DFT results

| Formula | Space group | Case | Method | Remark | min eig(P_ij), elastic dipole tensor, q = +2, E_F − E_VBM = 0 (positive for expansion) [eV] | Intermediate principal value of the elastic dipole tensor (positive = expansive) for charge state +2, Fermi level at the VBM [eV] | P_1 in the +2 charge state for E_F = E_v (elastic dipole principal values ordered P_1 ≥ P_2 ≥ P_3, positive for dilatation of the crystal) [eV] |
|---|---|---|---|---|---|---|---|
| quartz (silicon dioxide) | P3_221, #154 | Hf–Cu defect pair (Hf_Si–Cu_i), ground-state structure at each charge state q | DD-r²SCAN | the supercell may bias an open shell's anisotropy; not checked against measurements | -5.0 | 1.6 | 13.1 |